According to r2SCAN+rVV10, an isolated sheet of As4P3I3 [Cm] (4 layers) (remark: doubtful: the k-mesh, or the interpolation on it, may be too coarse) has an E_vac − E_F of 5.4 eV. According to TPSS, a neutral vanadium monovacancy (site 2 of 3) in TaVN2 [P3] (36-atom cell) has a density of states within about 0.4 eV of the Fermi energy of 0.286 states/eV per atom. At the GGA-PBE level, Ir2Rh3NiAl6 [Pmmm] shows a calculated band-gap energy of 0.0 eV. At the r2SCAN meta-GGA level, an arsenic atom occupying a germanium lattice site (site 1 of 2) in Si2CGe [Cm] (25% As) shows a density of states within about 0.4 eV of the Fermi energy of 0.129 states/eV per atom. At the GGA-PBEsol level, TiSiN2O(010) surface [Cc] (11.6 Å film) shows a calculated band-gap energy of 1.9 eV. According to PBE+D3(BJ), GaAlN2(100) surface [Pmn2_1] (9.4 Å film) has an ionization potential of 5.9 eV. At the GGA-PBE level, tetragonal InTe(101) surface [I4/mcm] (5.5 Å film) shows an avg. NN distance r_NN of 2.946 Å, a z_max − z_min of the slab's atomic positions of 3.108 Å and a shortest interatomic distance d_min of 2.844 Å. According to PBE0@PBE, a (001)-oriented slab of SiO2 (about 9 Å thick, with Se for the outermost O) has a calculated minimum direct band gap of 4.386 eV.